| Crystal | Symmetry | System | Method | Remark | Core-level Cl 2p binding-energy shift (relative to Cl on C's site at charge +3) [eV] | Initial-state part of the Cl 2p shift (relative to Cl on C's site at charge +3) [eV] | Final-state (screening) part of the Cl 2p shift (relative to Cl on C's site at charge +3) [eV] |
|---|---|---|---|---|---|---|---|
| 4H-SiC | P63mc, no. 186 | Al–Cl defect pair (Al_Si–Cl_C), 4H polytype, charge +2, on the Si site with 4 C at 1.88 to 1.89 Å and the C site with 4 Si at 1.89 Å, atom: Cl with 3 Si at 2.27 Å and 1 Al at 2.38 Å, part of the defect | r²SCAN ΔSCF | such values missed their lab check, which had only other elements | -0.39 | -0.46 | 0.07 |